First-principles data

When Ta2NbPS10 [#25] (external pressure of 1.5 GPa) is calculated with LDA (remark: doubtful: the cells may differ in a second way, such as a distortion that only some of them made, so their differences needn't come from the stated change), the atomic volume is 20.4 Å3/atom.
We ran SevenNet-0 (machine-learned potential) on Mg2HgSeTe2 [#156] and found that its lowest optical-branch frequency at the BZ center (negative for an imaginary mode) is 30.07 1/cm.